First-principles data

AuTlZr (P4/nmm) by DFT-r2SCAN => crystal density 12.35 g/cm³, decomposition energy ΔE_d (compound minus competing phases) 145 meV/atom, cohesive energy E_c 3.99 eV/atom, D(E_F) 0.32 per eV per atom
BiCu5Y2 (Pmm2) by DFT-r2SCAN => crystal density 8.02 g/cm³, decomposition energy ΔE_d (compound minus competing phases) 156 meV/atom, cohesive energy E_c 4.02 eV/atom, D(E_F) 0.41 per eV per atom